low-k organosilicate glass (SiCOH) with a 1:3 CH3:Si ratio (Si30C10O55H30 supercell), one H2O molecule; transition-state theory on PBE0-D3(BJ) on r2SCAN+rVV10 geometries (remark: not checked against measurements; the glass is a bond-switching model; uncertain by an order of magnitude or more; a real film may be far more permeable; in some cells one of the path's saddles is unconfirmed, so the barrier may be too low, or a lower path may be missing); 5-cell median of log₁₀ permeability at 200 °C in the dilute limit, with permeability in mol·m/(m²·s·Pa) -16.3; 5-cell median of log₁₀ permeability at 400 °C in the dilute limit, with permeability in mol·m/(m²·s·Pa) -15.7
amorphous SiCN:H dielectric whose H atomic fraction is 21% (represented by Si46N32C26H28), one H2 molecule; transition-state theory on r2SCAN on r2SCAN+rVV10 geometries (remark: not checked against measurements; the glass is a bond-switching model; for the intact gas, which may also react with the glass; uncertain by an order of magnitude or more; a real film may be far more permeable); 5-cell median of log₁₀ permeability at 25 °C in the dilute limit, with permeability in mol·m/(m²·s·Pa) -31.1; 5-cell median of log₁₀ permeability at 200 °C in the dilute limit, with permeability in mol·m/(m²·s·Pa) -24.5; 5-cell median of log₁₀ permeability at 400 °C in the dilute limit, with permeability in mol·m/(m²·s·Pa) -21.2
amorphous phosphosilicate with a 1:8 phosphorus-to-silicon atom ratio (represented by Si32P4O74), one CO2 molecule, bottleneck of one cell, ring = 7 Si + 1 P + 8 O, d(bottleneck center–nearest atom) = 2.04 Å in the unperturbed host, guest–host d_min = 2.48 Å for C···O; transition-state theory on r2SCAN+rVV10 (remark: not checked against measurements; the glass is a bond-switching model; uncertain by an order of magnitude or more; a real film may be far more permeable); log₁₀ gas permeability in mol·m/(m²·s·Pa), that cell, dilute limit, 200 °C -26.4; log₁₀ gas permeability in mol·m/(m²·s·Pa), that cell, dilute limit, 400 °C -23.1; log₁₀ gas permeability in mol·m/(m²·s·Pa), that cell, dilute limit, 900 °C -19.7
SiO2 (amorphous), one Xe atom; transition-state theory on r2SCAN+rVV10 (remark: not checked against measurements; a learned potential made the glass; uncertain by an order of magnitude or more; a real film may be far more permeable); 5-cell median of log₁₀ permeability at 25 °C in the dilute limit, with permeability in mol·m/(m²·s·Pa) -56.1; 5-cell median of log₁₀ permeability at 200 °C in the dilute limit, with permeability in mol·m/(m²·s·Pa) -40.8; 5-cell median of log₁₀ permeability at 400 °C in the dilute limit, with permeability in mol·m/(m²·s·Pa) -33.0; 5-cell median of log₁₀ permeability at 900 °C in the dilute limit, with permeability in mol·m/(m²·s·Pa) -25.1
OSG (SiCOH) with two methyl groups per three Si atoms (modeled as Si27C18O45H54), one NH3 molecule, in the limiting constriction of one cell, whose centre lies 1.89 Å from the nearest atom of the undistorted network, shortest contact 1.87 Å for H···H; transition-state theory on r2SCAN+rVV10 (remark: not checked against measurements; the glass is a bond-switching model; a lower path may be missing; uncertain by an order of magnitude or more; a real film may be far more permeable); log₁₀ gas permeability in mol·m/(m²·s·Pa), that cell, dilute limit, 25 °C -23.2; log₁₀ gas permeability in mol·m/(m²·s·Pa), that cell, dilute limit, 200 °C -20.3; log₁₀ gas permeability in mol·m/(m²·s·Pa), that cell, dilute limit, 400 °C -18.7
amorphous Si40C44H60 (SiC:H, [H] = 42 at.%), one triplet O2 molecule, bottleneck site of one supercell, within a ring formed by 9 Si and 9 C atoms, centred 1.55 Å from the closest atom of the undistorted network, shortest contact O···H = 1.79 Å; transition-state theory on r2SCAN+rVV10 (remark: not checked against measurements; the glass is a bond-switching model; the search can miss sites where the gas takes an electron or reacts; uncertain by an order of magnitude or more; a real film may be far more permeable); log₁₀ gas permeability in mol·m/(m²·s·Pa), that cell, dilute limit, 25 °C -42.3; log₁₀ gas permeability in mol·m/(m²·s·Pa), that cell, dilute limit, 200 °C -32.3; log₁₀ gas permeability in mol·m/(m²·s·Pa), that cell, dilute limit, 400 °C -27.2
amorphous SiOCN with 11% H (modelled as Si40O40N18C10H14), one NH3 molecule, at one cell's bottleneck, in a ring of 10 Si, 3 N and 7 O atoms, centred 2.12 Å from the nearest atom of the undisturbed glass, closest contact H to H 1.96 Å; transition-state theory on r2SCAN+rVV10 (remark: not checked against measurements; the glass is a bond-switching model; may hold only below about 10^1 Pa; uncertain by an order of magnitude or more; a real film may be far more permeable); log₁₀ gas permeability in mol·m/(m²·s·Pa), that cell, dilute limit, 25 °C -12.3
amorphous SiN:H network in which H makes up 20% of the atoms (Si44N62H26 cell), one HF molecule; transition-state theory on rev-vdW-DF2 on r2SCAN+rVV10 geometries (remark: not checked against measurements; the glass is a bond-switching model; for the intact gas, which may also react with the glass; may be too low, as a cell with no path isn't counted; uncertain by an order of magnitude or more; a real film may be far more permeable; in some cells one of the path's saddles is unconfirmed, so the barrier may be too low); 3-cell median of log₁₀ permeability at 200 °C in the dilute limit, with permeability in mol·m/(m²·s·Pa) -19.1; 3-cell median of log₁₀ permeability at 400 °C in the dilute limit, with permeability in mol·m/(m²·s·Pa) -18.1